## tetragonal Pt2AlGa (P4/mmm, no. 123)
GGA-PBEsol results
remark: doubtful: the cell and its end members may not have kept one structure
energy of mixing ΔE_mix (reference states: PtAl and PtGa, both in space group Pm-3m): 10.43 meV atom⁻¹

## cubic Pt4Al3Ga (Im-3m, no. 229)
LDA results
remark: doubtful: it includes the strain energy of another functional's geometry
energy of mixing ΔE_mix (reference states: PtAl and PtGa, both in space group Pm-3m): 8.020 meV atom⁻¹